Calculated properties

Formula	Case	Functional	Remark	Result
α-cristobalite SiO₂(101) slab terminated by 4.9 single Si–OH groups per nm² of surface	etch step (*O)SiF3 + CH3F(g) → *OCH3 + SiF4(g) (CH3F breaking the last Si-O back bond; once the site has reacted with 2 HF), cell area 1.63 nm²	HSE06-D3(BJ)//r2SCAN+rVV10 with a CCSD(T) cluster correction	r2SCAN+rVV10 missed its lab check on barriers; a higher saddle may lie on the way; the saddle covers only a later part of the step; the saddle covers only part of the step	reverse barrier (from the adsorbed products) 2.74 eV
wurtzite GaN with Sc on 12.5% of the cation sites	stress-free, one quasi-random Ga42Sc6N48 cell, uniform polarization reversal through the layered hexagonal structure	r2SCAN+rVV10	not checked against measurements	switching barrier 373.2 meV per formula unit; energy of the reversed state relative to the start, with the dopants left in place 0.7 meV per formula unit
SiBr₃Cl/C49-TiSi₂(021) (Si-terminated, a < c < b)	-	detailed balance with unit sticking on r2SCAN+rVV10//rev-vdW-DF2	the same calculation in rev-vdW-DF2 missed its lab check on binding energies	log10 of the desorption rate constant in s⁻¹ (200 °C) 12.9; log10 of the desorption rate constant in s⁻¹ (300 °C) 13.5; log10 of the desorption rate constant in s⁻¹ (400 °C) 13.9
c-Si	C–H complex (Cᵢ–Hᵢ), charge 0, C1 symmetry, local vibrational mode: the 7th highest of 7, mostly of atoms other than the defect's H and C	r²SCAN	-	share of the mode's kinetic energy (on a Si 1.83 Å from the defect's C) 0.18; share of the mode's kinetic energy (on a Si 1.89 Å from the defect's C) 0.13; share of the mode's kinetic energy (on a Si 1.91 Å from the defect's C) 0.12; share of the mode's kinetic energy (on a nearby Si, the highest in share of 3 such) 0.11; share of the mode's kinetic energy (on a nearby Si, the 2nd highest in share of 3 such) 0.08; share of the mode's kinetic energy (on a nearby Si, the 3rd highest in share of 3 such) 0.06
cyclo[CH₂CH₂CH₂CH₂CH₂CH₂]* -> cyclo[CH₂CH₂CH₂CH₂CH₂CH]* + H* on Al-terminated RuAl(100)	-	optB88-vdW//rev-vdW-DF2	not checked against measurements	reaction energy (each species adsorbed separately) 0.03 eV
Br atom elimination from SiH₂BrI upon gas-phase electron capture to leave the SiH₂I⁻ anion	-	PBE0-D3(BJ)//ωB97X-D3(BJ)	not checked against measurements	thermochemical threshold energy at 0 K 1.72 eV
lone K atom on a substrate-free pristine 1T-PtSe₂ single layer	transition-state structure for through-plane migration across the sheet	r2SCAN+rVV10	-	net spin moment 1 μB
beta-Si₃N₄	Ge atom occupying a N lattice site (GeN), charge 0, spin 1/2, on the N site with 3 Si at a mean 1.73 Å, about C3h symmetry, nucleus: Si with 4 N at 1.71 to 1.74 Å, 4.4 Å from the atom with the most spin, mean of 6 alike	DD-PBE0 on HSE06 geometries	this charge is never the stable one; the isotropic part lacks core polarization	isotropic ²⁹Si hyperfine coupling a -4.13 MHz; axial ²⁹Si hyperfine coupling b (A∥ = a + 2b) -0.48 MHz